RbPbSbBr2Cl4 in C2 / revTPSS (remark: doubtful: it includes the strain energy of another functional's geometry) / E_mix (ref. RbPbSbCl₆ and RbPbSbBr₆, both P312) -0.478 meV/atom